{"compound": "intermetallic Ba2CuGa3Al4", "space_group": "#115", "method": "DFT (r2SCAN)", "states at the Fermi level [per eV per atom]": 0.34}
{"compound": "Au4In2Ge (gold indium germanide)", "space_group": "#2", "method": "DFT (r2SCAN)", "electrons per atom (filled shells, Au 5d)": 9.6, "band centre from the Fermi level (filled shells, Au 5d) [eV]": -4.77, "electrons per atom (filled shells, In 5s)": 1.4, "band centre from the Fermi level (filled shells, In 5s) [eV]": -5.26, "electrons per atom (filled shells, In 5p)": 2.0, "band centre from the Fermi level (filled shells, In 5p) [eV]": -3.79}
{"compound": "intermetallic LaYGa3", "space_group": "#63", "method": "DFT (r2SCAN)", "energy of formation [eV per atom]": -0.79}
{"compound": "As1 Ba1 Cu1 F1", "space_group": "#129", "method": "DFT (r2SCAN)", "width of hyperbolic range [eV]": 1.13, "mean interband ε2 from 800 to 2500 nm": 0.62}